First-principles data

1. (101) surface of α-cristobalite SiO₂ with a single-silanol density of 4.9 nm⁻², S atom (in a molecule with no bond to the surface; bonded to 2 C; accepting an H bond from O) of intact adsorbed Et2S, adsorbed at a surface density of 0.61 × 10¹⁴ per cm²: HSE06 ΔSCF on r²SCAN+rVV10 geometries (remark: not checked against measurements) core-level S 2p3/2 binding-energy shift (relative to S bonded to 2 C in gaseous Et2S) 0.06 eV
2. gaseous methanesulfonic acid (MeSO3H), S atom (bonded to 3 O and C), single molecule in vacuum: all-electron r²SCAN ΔSCF on r²SCAN+rVV10 geometries EB(S 2p3/2) − EB(S 2p3/2 of S bonded to 2 H in gas-phase H₂S) 4.33 eV